Calculated properties

## NiCl2 + SiCl3 → NiCl + SiCl4 reaction with all species adsorbed on Ni/Si-terminated NiSi(111)
harmonic transition-state theory on optB88-vdW//rev-vdW-DF2 results
remark: the same calculation in rev-vdW-DF2 missed its lab check on barriers; a lower minimum lies just before the saddle; further bonds break past the saddle
base-10 logarithm of the per-site forward rate constant in s⁻¹ at 200 °C and unit coverages: 5.0
base-10 logarithm of the per-site forward rate constant in s⁻¹ at 300 °C and unit coverages: 6.5
base-10 logarithm of the per-site forward rate constant in s⁻¹ at 400 °C and unit coverages: 7.5

## *CH4 → *CH3 + *H on NiSi2(111) (Si-terminated)
harmonic transition-state theory on optB88-vdW//rev-vdW-DF2 results
remark: the same calculation in rev-vdW-DF2 missed its lab check on barriers
log10(k1/s⁻¹), forward step, T = 200 °C: -6.5
log10(k1/s⁻¹), forward step, T = 300 °C: -3.6
log10(k1/s⁻¹), forward step, T = 400 °C: -1.5
log10 of the reverse reaction rate per site in s⁻¹ at unit coverages and 300 °C: -4.7
log10 of the reactive sticking coefficient at 300 °C: -14.6

## reaction cyclo[C(CH2CH3)CH2CHCHCHCH]* → PhEt* + H* on Mo(111), PhEt: ethylbenzene
harmonic transition-state theory on r2SCAN+rVV10//rev-vdW-DF2 results
remark: the same calculation in rev-vdW-DF2 missed its lab check on barriers
log10(k1/s⁻¹), forward step, T = 200 °C: 11.6
log10(k1/s⁻¹), forward step, T = 300 °C: 11.8
log10(k1/s⁻¹), forward step, T = 400 °C: 12.0
log10 of the reverse reaction rate per site in s⁻¹ at unit coverages and 300 °C: 4.4

## Al(CH3CH(CH2)CH3)(acac)* decomposition to Al(CH3CH(CH2)CH3)* + acac* over Al3Sc(111) (Al/Sc-terminated), acac: acetylacetonate
harmonic transition-state theory on RPBE//rev-vdW-DF2 results
remark: DFT didn't follow the whole path
log10(k1/s⁻¹), forward step, T = 200 °C: 7.8
log10(k1/s⁻¹), forward step, T = 300 °C: 8.7
log10(k1/s⁻¹), forward step, T = 400 °C: 9.3
log10 of the reverse reaction rate per site in s⁻¹ at unit coverages and 300 °C: 4.9

## the reaction Al(CH3CH(CH2)CH3)3* + NiCl2* → Al(CH3CH(CH2)CH3)3Cl* + NiCl* on Al/Ni-terminated NiAl(110)
harmonic transition-state theory on rev-vdW-DF2 results
remark: this method missed its lab check on barriers; DFT didn't follow the whole path
base-10 logarithm of the per-site forward rate constant in s⁻¹ at 200 °C and unit coverages: 4.8
base-10 logarithm of the per-site forward rate constant in s⁻¹ at 300 °C and unit coverages: 6.2
base-10 logarithm of the per-site forward rate constant in s⁻¹ at 400 °C and unit coverages: 7.2
log10 of the reverse reaction rate per site in s⁻¹ at unit coverages and 300 °C: 8.7

## the reaction Rh(acac)* → Rh* + acac* on Rh(111), acac: acetylacetonate
harmonic transition-state theory on r2SCAN+rVV10//rev-vdW-DF2 results
remark: the same calculation in rev-vdW-DF2 missed its lab check on barriers; the saddle has no imaginary mode on a rigid slab; the slab's lower magnetic state isn't used
log10(k1/s⁻¹), forward step, T = 200 °C: 7.6
log10(k1/s⁻¹), forward step, T = 300 °C: 8.4
log10(k1/s⁻¹), forward step, T = 400 °C: 8.9
log10 of the reverse reaction rate per site in s⁻¹ at unit coverages and 300 °C: 10.1

## surface reaction Al(CH3)2(ads) + RuOF4(ads) → Al(CH3)2F(ads) + RuOF3(ads) on Ru(0001)
harmonic transition-state theory on optB88-vdW//rev-vdW-DF2 results
remark: the same calculation in rev-vdW-DF2 missed its lab check on barriers; no saddle, as the path falls straight to the products; a reactant or product has no intact minimum; further bonds break past the saddle
base-10 logarithm of the per-site forward rate constant in s⁻¹ at 200 °C and unit coverages: 13.0
base-10 logarithm of the per-site forward rate constant in s⁻¹ at 300 °C and unit coverages: 13.1
base-10 logarithm of the per-site forward rate constant in s⁻¹ at 400 °C and unit coverages: 13.1

## reaction Ti(CH3)* + H* → Ti* + CH4* on Si-terminated C49-TiSi2(021) (axes a < c < b)
harmonic transition-state theory on RPBE//rev-vdW-DF2 results
remark: the saddle is only one stage's, and another may be higher; DFT didn't follow the whole path
base-10 logarithm of the per-site forward rate constant in s⁻¹ at 200 °C and unit coverages: 6.1
base-10 logarithm of the per-site forward rate constant in s⁻¹ at 300 °C and unit coverages: 7.5
base-10 logarithm of the per-site forward rate constant in s⁻¹ at 400 °C and unit coverages: 8.5
log10 of the reverse reaction rate per site in s⁻¹ at unit coverages and 300 °C: 4.6

## reaction CN* → C* + N* on Si-terminated tetragonal MoSi2(112)
harmonic transition-state theory on r2SCAN+rVV10//rev-vdW-DF2 results
remark: the same calculation in rev-vdW-DF2 missed its lab check on barriers; the surface itself rearranges; a much lower path may exist
log10(k1/s⁻¹), forward step, T = 200 °C: -10.4
log10(k1/s⁻¹), forward step, T = 300 °C: -6.6
log10(k1/s⁻¹), forward step, T = 400 °C: -4.0
log10 of the reverse reaction rate per site in s⁻¹ at unit coverages and 300 °C: -6.0

## surface step CCHCH2CCCHCHC* + O* → CCHCHCCCH2CC* + OH* on the (211) face of iridium
harmonic transition-state theory on RPBE//rev-vdW-DF2 results
base-10 logarithm of the per-site forward rate constant in s⁻¹ at 200 °C and unit coverages: -7.5
base-10 logarithm of the per-site forward rate constant in s⁻¹ at 300 °C and unit coverages: -3.9
base-10 logarithm of the per-site forward rate constant in s⁻¹ at 400 °C and unit coverages: -1.4
log10 of the reverse reaction rate per site in s⁻¹ at unit coverages and 300 °C: -7.4

## CH3CH(CH3)NCH* dissociation to CH3CH(CH2)NCH* + H* on the CoAl(110) surface exposing both Al and Co
harmonic transition-state theory on optB88-vdW//rev-vdW-DF2 results
remark: the same calculation in rev-vdW-DF2 missed its lab check on barriers
log10(k1/s⁻¹), forward step, T = 200 °C: 3.1
log10(k1/s⁻¹), forward step, T = 300 °C: 4.7
log10(k1/s⁻¹), forward step, T = 400 °C: 5.9
log10 of the reverse reaction rate per site in s⁻¹ at unit coverages and 300 °C: 4.0

## dissociation of adsorbed SiBrCl into SiBr* and Cl* on Si-terminated t-WSi2(112) (tetragonal)
harmonic transition-state theory on optB88-vdW//rev-vdW-DF2 results
remark: the same calculation in rev-vdW-DF2 missed its lab check on barriers
log10(k1/s⁻¹), forward step, T = 200 °C: 9.1
log10(k1/s⁻¹), forward step, T = 300 °C: 9.7
log10(k1/s⁻¹), forward step, T = 400 °C: 10.1
log10 of the reverse reaction rate per site in s⁻¹ at unit coverages and 300 °C: 7.3

## SiHOC(CH3)(CHC(CH3)(O))(a) → SiOC(CH3)(CHC(CH3)(O))(a) + H(a) on cobalt(0001)
harmonic transition-state theory on r2SCAN+rVV10//rev-vdW-DF2 results
remark: the same calculation in rev-vdW-DF2 missed its lab check on barriers
log10(k1/s⁻¹), forward step, T = 200 °C: 5.2
log10(k1/s⁻¹), forward step, T = 300 °C: 6.6
log10(k1/s⁻¹), forward step, T = 400 °C: 7.6
log10 of the reverse reaction rate per site in s⁻¹ at unit coverages and 300 °C: 7.6

## *Si2H6 → *SiH3SiH2 + *H on TaSi2(10-12) (Si-terminated)
harmonic transition-state theory on optB88-vdW//rev-vdW-DF2 results
remark: the same calculation in rev-vdW-DF2 missed its lab check on barriers; an adsorbate has partly split; it probably has a faster way to split; the saddle is mainly another motion than the bond's breaking; further bonds break past the saddle
log10(k1/s⁻¹), forward step, T = 200 °C: 12.1
log10(k1/s⁻¹), forward step, T = 300 °C: 12.4
log10(k1/s⁻¹), forward step, T = 400 °C: 12.6

## surface reaction MoF5* + SiCl3* ⟶ MoF4* + SiCl3F* on the Si-terminated Mo3Si(110) slab
harmonic transition-state theory on RPBE//rev-vdW-DF2 results
remark: further bonds break past the saddle
base-10 logarithm of the per-site forward rate constant in s⁻¹ at 200 °C and unit coverages: 3.7
base-10 logarithm of the per-site forward rate constant in s⁻¹ at 300 °C and unit coverages: 5.3
base-10 logarithm of the per-site forward rate constant in s⁻¹ at 400 °C and unit coverages: 6.5

## the reaction CHNH* → HCN* + H* on Co/Si-terminated CoSi(100)
harmonic transition-state theory on optB88-vdW//rev-vdW-DF2 results
remark: the same calculation in rev-vdW-DF2 missed its lab check on barriers
log10(k1/s⁻¹), forward step, T = 200 °C: -2.5
log10(k1/s⁻¹), forward step, T = 300 °C: 0.2
log10(k1/s⁻¹), forward step, T = 400 °C: 2.1
log10 of the reverse reaction rate per site in s⁻¹ at unit coverages and 300 °C: 3.4

## reaction Al(N(CH3)2)(C2H5)2* → Al(N(CH3)2)(C2H5)* + C2H5* on Al-terminated Al3Ta(110)
harmonic transition-state theory on optB88-vdW//rev-vdW-DF2 results
remark: the same calculation in rev-vdW-DF2 missed its lab check on barriers; no saddle was found on the path
log10(k1/s⁻¹), forward step, T = 200 °C: 12.0
log10(k1/s⁻¹), forward step, T = 300 °C: 12.4
log10(k1/s⁻¹), forward step, T = 400 °C: 12.7
log10 of the reverse reaction rate per site in s⁻¹ at unit coverages and 300 °C: 11.3
log10 of the reactive sticking coefficient at 300 °C: 0.0

## (CH3)3CN ligand loss from Mo((CH3)3CN)(NH2)* to give Mo(NH2)* and (CH3)3CN* on the Mo/N-terminated β-Mo2N(001) surface
harmonic transition-state theory on optB88-vdW//rev-vdW-DF2 results
remark: the same calculation in rev-vdW-DF2 missed its lab check on barriers; the program warned about an electronic state
log10(k1/s⁻¹), forward step, T = 200 °C: -3.6
log10(k1/s⁻¹), forward step, T = 300 °C: -0.7
log10(k1/s⁻¹), forward step, T = 400 °C: 1.2

## Al(CH3)2Cl + IrCl(CO)3 → Al(CH3)2Cl2 + Ir(CO)3 reaction with all species adsorbed on Al/Ir-terminated IrAl(110)
harmonic transition-state theory on rev-vdW-DF2 results
remark: this method missed its lab check on barriers; only an estimate, as no saddle converged; further bonds break past the saddle
base-10 logarithm of the per-site forward rate constant in s⁻¹ at 200 °C and unit coverages: -2.3
base-10 logarithm of the per-site forward rate constant in s⁻¹ at 300 °C and unit coverages: 0.3
base-10 logarithm of the per-site forward rate constant in s⁻¹ at 400 °C and unit coverages: 2.1
log10 of the reverse reaction rate per site in s⁻¹ at unit coverages and 300 °C: 0.1

## reaction AlH2(Cp)* → AlH(Cp)* + H* on Al/Rh-terminated RhAl(110)
harmonic transition-state theory on optB88-vdW//rev-vdW-DF2 results
remark: the same calculation in rev-vdW-DF2 missed its lab check on barriers
log10(k1/s⁻¹), forward step, T = 200 °C: 12.6
log10(k1/s⁻¹), forward step, T = 300 °C: 12.7
log10(k1/s⁻¹), forward step, T = 400 °C: 12.8
log10 of the reverse reaction rate per site in s⁻¹ at unit coverages and 300 °C: 12.6
log10 of the reactive sticking coefficient at 300 °C: 0.0

## decomposition of surface-bound SiBrN(CH3)2 to surface-bound N(CH3)2 and SiBr on silicon-terminated NbSi2(10-12)
harmonic transition-state theory on r2SCAN+rVV10//rev-vdW-DF2 results
remark: the same calculation in rev-vdW-DF2 missed its lab check on barriers
log10(k1/s⁻¹), forward step, T = 200 °C: 9.3
log10(k1/s⁻¹), forward step, T = 300 °C: 10.0
log10(k1/s⁻¹), forward step, T = 400 °C: 10.5
log10 of the reverse reaction rate per site in s⁻¹ at unit coverages and 300 °C: 6.4

## CH2N(ads) → HCN(ads) + H(ads) on Si-terminated PtSi(011) (axes b < a < c)
harmonic transition-state theory on optB88-vdW//rev-vdW-DF2 results
remark: the same calculation in rev-vdW-DF2 missed its lab check on barriers
log10(k1/s⁻¹), forward step, T = 200 °C: 2.3
log10(k1/s⁻¹), forward step, T = 300 °C: 4.2
log10(k1/s⁻¹), forward step, T = 400 °C: 5.5
log10 of the reverse reaction rate per site in s⁻¹ at unit coverages and 300 °C: 5.8